{"formula": "OH-terminated α-cristobalite SiO2(101) with 4.9 single Si-OH groups per nm²", "case": "band of the torsion of OH bonded to Si (one mode per cell) at the reacting site before the step O-HfBr3* + H2S → O-HfBr2(SH)* + HBr (earlier: HfBr4 binds at O-H and loses Br as HBr), 1.6 nm² supercell", "xc": "DFT-PBEsol", "remark": "such values missed their lab check in r2SCAN+rVV10", "band position (harmonic approximation) [1/cm]": 512}